First-principles data

compound & symmetry & system & functional & calculated VBM–CBM gap [eV] & measured \\
\hline
InGaO₃ & R3c, no. 161 & +3% uniaxial deformation along [0001] & HSE06@PBE & 3.20 & unstrained InGaO3 (β-Ga2O3 type, C2/m): band gap = 3.3 eV (approximate) \\